oxygen vacancy near the a-SiO₂/a-InGaZnO₄ interface (model 2) (2.3 Å into the amorphous InGaZnO4 from interface 1, total charge +1, reaction: H in the O vacancy → the vacancy + H on a nearby anion) was studied in HISS (remark: one path at one site in one model; may include a change elsewhere in the stack; the products have a lower arrangement; the end differs between HSE06 and r2SCAN; not checked against measurements), where its reverse barrier equals 2.16 eV and its reaction energy (final less initial state) equals -0.44 eV.
Within HSE06-D3(BJ)//r2SCAN+rVV10 with a CCSD(T) cluster correction, the etch step (*N)2SiF2 + HF(g) → (*N)SiF3 + *NH (HF breaking the Si-N back bond; once the site has reacted with 1 HF; the site also has a dative bond to *NH2) on β-phase Si₃N₄ (0001) surface functionalized with fluorine at 6.0 atoms/nm² and NH at 6.0 groups/nm² (cell area 1.50 nm²) (remark: r2SCAN+rVV10 missed its lab check on barriers; other bonds change too) is found to have a reverse barrier of 2.43 eV.
Within rev-vdW-DF2//r2SCAN+rVV10, the reaction Si-H* + SiH2(NEt2)2 → Si-SiH2(NEt2)* + HNEt2 (ligand exchange on a hydrogen-ended surface) on H-passivated Si(100)-(2×1), each dimer atom bonded to one H (1.18 nm² supercell) (remark: not checked against measurements; a higher saddle may lie on the way; a lower path may exist; crowded by its periodic images; the by-product is still bonded; the saddle covers only part of the step; the saddle may be that of another motion) is found to have a reverse barrier (from the adsorbed products) of 0.22 eV.
Within r2SCAN+rVV10, an undercoordinated C atom substituting for Si in the topmost layer and bonded only to three C near the boundary between SiO₂ and the polar faces of 4H-SiC (model 4) (0.9 Å into the 4H-SiC from interface 1, the Si face, (0001), of 4H-SiC against SiO2, total charge 0, reaction: C-H + H2O → C-OH + H2) (remark: one path at one site in one model; the products have a lower arrangement; not checked against measurements) is found to have a reverse barrier of 1.71 eV and a reaction energy (final less initial state) of 2.93 eV.
The etch step (*O)3Hf(OH) + HCl(g) → (*O)3HfCl + H2O(g) (HCl replacing OH; Hf in place of the reacting Si atom) on (101) surface of α-cristobalite SiO₂ with a single-silanol density of 4.9 nm⁻² (cell area 1.63 nm²) was studied in HSE06-D3(BJ)//r2SCAN+rVV10 with a ωB97M-V cluster correction (remark: r2SCAN+rVV10 missed its lab check on barriers; a higher saddle may lie on the way; the saddle covers only a later part of the step; the saddle covers only part of the step), where its reverse barrier (from the adsorbed products) equals 0.09 eV.
three-coordinated Si defect (2 × Si, 1 × O neighbors) near the interface of Si(001) with a SiO₂/HfO₂ stack, SiO₂ next to the Si (0.5 Å into the Si from interface 4, the lower (001) face of Si against SiO2, total charge 0, reaction: Si-H → bare Si + H on a nearby anion) was studied in RPBE (remark: one path at one site in one model; the end is hardly a minimum; the products have a lower arrangement; no saddle lies above both ends; the same calculation in HSE06 missed its lab check), where its reverse barrier equals 0.00 eV.